We ran r²SCAN on a Ga atom (bonded to 4 O at 1.84 to 1.91 Å) in amorphous multicomponent oxide with In, Ga and Zn cations in a mole ratio of 1:3:2 (defect-free, quenched sample 8) (remark: such values missed their lab check; a learned potential made the glass) and found that its ⁷¹Ga quadrupole coupling C_Q (eQV_zz/h) is 18.3 MHz and its asymmetry parameter of the nuclear quadrupole interaction is 0.28.
When a Ga atom (bonded to 4 O; 3.46 Å from the defect) at interstitial H (charge -1; as H on metal; nearest metals In at 1.9 Å, In at 2.0 Å, Ga at 3.0 Å, Ga at 3.2 Å and In at 3.4 Å) in amorphous In-Ga-Zn oxide (In:Ga:Zn = 2:3:1) is calculated with r²SCAN (remark: such values missed their lab check; a learned potential made the glass; the structure isn't a minimum in HSE06; usually not the lowest form at this charge), the ⁷¹Ga quadrupole coupling C_Q (eQV_zz/h) is 16.3 MHz and the asymmetry parameter of the nuclear quadrupole interaction is 0.66.
We ran LAK on r2SCAN geometries on a Ga atom (bonded to 4 O; 2.77 Å from the defect) at interstitial H (charge -1; as H on metal; nearest metals Ga at 1.7 Å, Ga at 1.8 Å, Ga at 2.8 Å, Ga at 3.0 Å and Ga at 3.6 Å) in amorphous GaZnO_x (Ga/Zn = 5/1) (remark: such values missed their lab check; a learned potential made the glass; usually not the lowest form at this charge; includes a lasting rearrangement of the glass) and found that its ⁷¹Ga quadrupole coupling C_Q (eQV_zz/h) is 22.2 MHz.
When a Ga atom (bonded to 4 O; 3.91 Å from the defect) at an O vacancy (charge +2; the missing O was bonded to 1 In, 1 Ga and 1 Zn; nearest metals In at 2.1 Å, Zn at 2.3 Å, Ga at 2.6 Å, Ga at 3.7 Å and Ga at 3.9 Å) in amorphous multicomponent oxide with In, Ga and Zn cations in a mole ratio of 1:2:1 is calculated with HSE06 on r2SCAN geometries (remark: such values missed their lab check; a learned potential made the glass), the ⁷¹Ga quadrupole coupling C_Q (eQV_zz/h) is -14.0 MHz.
When a Ga atom (bonded to 5 O; 3.56 Å from the defect) at interstitial H (charge +1; as a hydroxyl; nearest metals Ga at 2.3 Å, Ga at 2.4 Å, In at 2.8 Å, Ga at 3.0 Å and Ga at 3.0 Å) in amorphous In-Ga oxide (In:Ga = 1:2) is calculated with r²SCAN (remark: such values missed their lab check; a learned potential made the glass; the sign means little, as η is near 1), the ⁷¹Ga quadrupole coupling C_Q (eQV_zz/h) is -9.3 MHz and the asymmetry parameter of the nuclear quadrupole interaction is 0.99.
We ran LAK on r2SCAN geometries on a Ga atom (neighbours O at 1.80, 1.86 and 1.92 Å; H at 1.62 Å; nearest metal Zn at 2.89 Å; 1.6 Å from the defect) at an O vacancy holding two H (charge +2; as one H on metal and a hydroxyl; the missing O was bonded to 1 Ga and 3 Zn; nearest metals Ga at 1.6 Å, Zn at 2.1 Å, Zn at 2.1 Å, Zn at 2.6 Å and In at 3.4 Å) in amorphous multicomponent oxide with In, Ga and Zn cations in a mole ratio of 1:3:6 (remark: such values missed their lab check; a learned potential made the glass) and found that its ⁷¹Ga quadrupole coupling C_Q (eQV_zz/h) is -17.8 MHz and its asymmetry parameter of the nuclear quadrupole interaction is 0.83.
When a Ga atom (bonded to 5 O at 1.84 to 2.25 Å) in amorphous Ga2O3 (defect-free, quenched sample 6) is calculated with HSE06 on r2SCAN geometries (remark: such values missed their lab check; a learned potential made the glass), the ⁷¹Ga quadrupole coupling C_Q (eQV_zz/h) is -12.6 MHz.
When a Ga atom (bonded to 5 O; to 4 O without the defect; 3.68 Å from the defect) at an O vacancy (charge 0; the missing O was bonded to 3 Ga; nearest metals Ga at 1.4 Å, Ga at 1.7 Å, Ga at 2.0 Å, Ga at 3.3 Å and Ga at 3.7 Å) in amorphous In-Ga-Zn oxide (In:Ga:Zn = 1:4:1) is calculated with r²SCAN (remark: such values missed their lab check; a learned potential made the glass; includes a lasting rearrangement of the glass), the ⁷¹Ga quadrupole coupling C_Q (eQV_zz/h) is -11.7 MHz and the asymmetry parameter of the nuclear quadrupole interaction is 0.26.
We ran HSE06 on r2SCAN geometries on a Ga atom (bonded to 5 O; to 4 O without the defect; 3.48 Å from the defect) at interstitial H (charge -1; as H on metal; nearest metals Zn at 1.6 Å, In at 1.9 Å, Zn at 2.5 Å, Ga at 3.5 Å and Ga at 3.5 Å) in InGaZnO4 in the amorphous phase (remark: such values missed their lab check; a learned potential made the glass; usually not the lowest form at this charge) and found that its ⁷¹Ga quadrupole coupling C_Q (eQV_zz/h) is -13.0 MHz.
When a Ga atom (bonded to 4 O; 3.85 Å from the defect) at interstitial H (charge -1; as H on metal; nearest metals Zn at 1.7 Å, Ga at 1.8 Å, Zn at 2.6 Å, Ga at 2.7 Å and Zn at 2.7 Å) in amorphous Ga-Zn oxide (Ga:Zn = 1:1) is calculated with r²SCAN (remark: such values missed their lab check; a learned potential made the glass; usually not the lowest form at this charge), the ⁷¹Ga quadrupole coupling C_Q (eQV_zz/h) is 12.9 MHz and the asymmetry parameter of the nuclear quadrupole interaction is 0.79.
When a Ga atom (bonded to 4 O; 2.94 Å from the defect) at interstitial H (charge +1; as a hydroxyl; nearest metals Ga at 2.3 Å, Zn at 2.5 Å, Zn at 2.5 Å, Ga at 2.9 Å and Ga at 3.1 Å) in amorphous GaZnO_x (Ga/Zn = 2/1) is calculated with LAK on r2SCAN geometries (remark: such values missed their lab check; a learned potential made the glass), the ⁷¹Ga quadrupole coupling C_Q (eQV_zz/h) is -8.1 MHz.
We ran LAK on r2SCAN geometries on a Ga atom (bonded to 4 O; 3.91 Å from the defect) at an O vacancy holding two H (charge +2; as one H on metal and a hydroxyl; the missing O was bonded to 1 In and 2 Ga; nearest metals Ga at 1.8 Å, Ga at 2.0 Å, In at 2.6 Å, In at 3.3 Å and In at 3.3 Å) in amorphous In-Ga oxide (In:Ga = 2:1) (remark: such values missed their lab check; a learned potential made the glass; includes a lasting rearrangement of the glass) and found that its ⁷¹Ga quadrupole coupling C_Q (eQV_zz/h) is 21.2 MHz.
We ran r²SCAN on a Ga atom (neighbours O at 1.87, 1.91 and 1.92 Å; H at 1.55 Å; nearest metal In at 3.01 Å; 1.55 Å from the defect) at an O vacancy with one H 2.3 Å away (charge -1; as H on metal; the missing O was bonded to 1 In and 2 Ga; the metals nearest to the vacant site are Ga at 1.7 Å, In at 1.7 Å, Ga at 2.2 Å, Zn at 3.2 Å and In at 3.2 Å) in amorphous multicomponent oxide with In, Ga and Zn cations in a mole ratio of 2:1:1 (remark: such values missed their lab check; a learned potential made the glass; it may ionize in a larger cell; metals trap two of the electrons, and in HSE06 such forms are almost never as stable as charge +1) and found that its ⁷¹Ga quadrupole coupling C_Q (eQV_zz/h) is -27.7 MHz and its asymmetry parameter of the nuclear quadrupole interaction is 0.53.
When a Ga atom (bonded to 4 O; to 5 O without the defect; 2.87 Å from the defect) at interstitial H (charge -1; as a hydroxyl; nearest metals Ga at 2.3 Å, Ga at 2.5 Å, Ga at 2.6 Å, Ga at 2.7 Å and Ga at 2.9 Å) in amorphous In-Ga oxide (In:Ga = 1:5) is calculated with LAK on r2SCAN geometries (remark: such values missed their lab check; a learned potential made the glass; metals trap two of the electrons, and in HSE06 such forms are almost never as stable as charge +1; includes a lasting rearrangement of the glass; the sign means little, as η is near 1), the ⁷¹Ga quadrupole coupling C_Q (eQV_zz/h) is 9.5 MHz.
When a Ga atom (neighbours O at 1.89, 1.89, 1.92 and 2.00 Å; H at 1.81 Å; nearest metal In at 3.11 Å; 1.81 Å from the defect) at an O vacancy holding one H (charge +1; as H on metal; the missing O was bonded to 3 In and 1 Ga; nearest metals Ga at 2.0 Å, In at 2.1 Å, In at 2.2 Å, In at 2.4 Å and In at 3.6 Å) in amorphous InGaO_x (In/Ga = 3/1) is calculated with r²SCAN (remark: such values missed their lab check; a learned potential made the glass), the ⁷¹Ga quadrupole coupling C_Q (eQV_zz/h) is 16.8 MHz and the asymmetry parameter of the nuclear quadrupole interaction is 0.53.
We ran LAK on r2SCAN geometries on a Ga atom (bonded to 5 O; 2.94 Å from the defect) at an O vacancy with one H 2.3 Å away (charge -1; as H on metal; the missing O was bonded to 2 In and 1 Zn; the metals nearest to the vacant site are In at 1.6 Å, In at 1.8 Å, Zn at 2.3 Å, Zn at 2.8 Å and Zn at 3.3 Å) in amorphous In-Ga-Zn oxide (In:Ga:Zn = 2:1:2) (remark: such values missed their lab check; a learned potential made the glass; metals trap two of the electrons, and in HSE06 such forms are almost never as stable as charge +1) and found that its ⁷¹Ga quadrupole coupling C_Q (eQV_zz/h) is -20.3 MHz.
When a Ga atom (bonded to 5 O; to 4 O without the defect; 3.74 Å from the defect) at an O vacancy with one H 2.8 Å away (charge -1; as H on metal; the missing O was bonded to 1 Ga and 2 Zn; the metals nearest to the vacant site are Zn at 1.5 Å, Ga at 1.6 Å, Zn at 1.9 Å, Zn at 3.2 Å and Zn at 3.5 Å) in amorphous GaZnO_x (Ga/Zn = 1/5) is calculated with r²SCAN (remark: such values missed their lab check; a learned potential made the glass; metals trap two of the electrons, and in HSE06 such forms are almost never as stable as charge +1; the sign means little, as η is near 1), the ⁷¹Ga quadrupole coupling C_Q (eQV_zz/h) is -7.7 MHz and the asymmetry parameter of the nuclear quadrupole interaction is 0.91.
When a Ga atom (bonded to 4 O; 3.84 Å from the defect) at interstitial H (charge -1; as a hydroxyl; nearest metals Zn at 2.4 Å, Zn at 2.5 Å, Zn at 2.5 Å, Ga at 2.5 Å and Zn at 2.9 Å) in amorphous multicomponent oxide with In, Ga and Zn cations in a mole ratio of 1:1:2 is calculated with HSE06 on r2SCAN geometries (remark: such values missed their lab check; a learned potential made the glass; it may ionize in a larger cell; metals trap two of the electrons, and in HSE06 such forms are almost never as stable as charge +1), the ⁷¹Ga quadrupole coupling C_Q (eQV_zz/h) is -8.1 MHz.
When a Ga atom (bonded to 5 O at 1.91 to 2.01 Å) in amorphous multicomponent oxide with In, Ga and Zn cations in a mole ratio of 3:2:1 (defect-free, quenched sample 5) is calculated with r²SCAN (remark: such values missed their lab check; a learned potential made the glass), the ⁷¹Ga quadrupole coupling C_Q (eQV_zz/h) is 18.3 MHz and the asymmetry parameter of the nuclear quadrupole interaction is 0.65.